* rhombohedral perovskite BiAlO3, substitutional Sb impurity at the Al site, substituted fraction x = 1/8: HSE06 calculated widest DOS gap near the Fermi level E_F 2.253 eV, calculated energy of the lowest unoccupied state relative to the highest occupied state 2.253 eV
* (100)-oriented Rb2CuAuCl6 surface (I4/mmm), 10.5 Å thick layer: r2SCAN+D3(BJ) ionisation energy 6.0 eV
* Sr4Ir2NiPtGa8 (Cm): LDA average DOS within approximately ±0.4 eV of the Fermi level 0.490 states/eV per atom
* (10-11)-oriented IrPd2Sn4 surface (R-3m), 10.8 Å thick layer: PBEsol average DOS within approximately ±0.2 eV of the Fermi level 0.512 states/eV per atom